Computed values

orthorhombic TlInCl<sub>2</sub> (space group Amm2, #38) by r²SCAN+rVV10 -> E<sub>form</sub> -1.1 eV/atom
tetragonal Mg<sub>5</sub>TlGa<sub>2</sub> (space group I4/mcm, #140) by DFT-r2SCAN -> E<sub>form</sub> -0.1 eV/atom
orthorhombic RbAlAs<sub>2</sub> (space group Fmmm, #69) by r²SCAN+rVV10 -> main component V<sub>zz</sub> of the arsenic EFG tensor 24.12 10²¹ V/m², asymmetry parameter of the electric field gradient at the arsenic site 0.02, As-75 NQR line position 90.7 MHz, ⁷⁵As quadrupolar coupling constant C<sub>Q</sub> 181.38 MHz
rhombohedral Re<sub>3</sub>SnAs<sub>6</sub> (space group R-3m, #166) by r²SCAN+rVV10 -> magnetic moment per atom 0.0 μB per atom